DFT results

elemental silicon (Si), nitrogen interstitial next to a carbon interstitial (N_i–C_i), charge 0, spin 1/2, about Cs symmetry, nucleus: Si with 4 Si at 2.32 to 2.36 Å, 3.42 Å from the atom with the most spin, mean of 2 alike; DFT-HSE06 (remark: the isotropic part lacks core polarization); ²⁹Si A-tensor principal component of least magnitude -27.1 MHz; intermediate-magnitude principal value of the ²⁹Si hyperfine tensor -27.7 MHz; ²⁹Si HF tensor principal value Aii (largest in magnitude) -41.7 MHz
gallium mononitride (GaN), missing gallium atom next to a silicon-for-gallium substitution (v_Ga–Si_Ga), charge +1, spin 3/2, about C1 symmetry, nucleus: Si with 4 N at 1.71 to 1.81 Å, part of the defect, 5.15 Å from the atom with the most spin; DFT-HSE06 (remark: a state with opposed spins is lower; the ground state is unsure; the isotropic part lacks core polarization); ²⁹Si A-tensor principal component of least magnitude 0.98 MHz; intermediate-magnitude principal value of the ²⁹Si hyperfine tensor 1.28 MHz; ²⁹Si HF tensor principal value Aii (largest in magnitude) 1.34 MHz
alpha-quartz silicon(IV) oxide, vanadium-for-silicon substitution, charge 0, spin 1/2, about C2 symmetry, nucleus: Si with 4 O at 1.61 to 1.62 Å, 3.14 Å from the atom with the most spin, mean of 2 alike; DFT-HSE06 (remark: the isotropic part lacks core polarization); ²⁹Si A-tensor principal component of least magnitude -13.0 MHz; intermediate-magnitude principal value of the ²⁹Si hyperfine tensor -13.3 MHz; ²⁹Si HF tensor principal value Aii (largest in magnitude) -17.0 MHz
4H-carborundum, chromium-for-silicon substitution (Cr_Si), 4H polytype, charge 0, spin 1, on the quasi-cubic site of Si, about C3v symmetry, nucleus: Si with 4 C at 1.88 to 1.90 Å, 3.12 Å from the atom with the most spin, mean of 3 alike; DFT-HSE06 (remark: the isotropic part lacks core polarization); ²⁹Si A-tensor principal component of least magnitude -11.8 MHz; intermediate-magnitude principal value of the ²⁹Si hyperfine tensor -12.0 MHz; ²⁹Si HF tensor principal value Aii (largest in magnitude) -15.3 MHz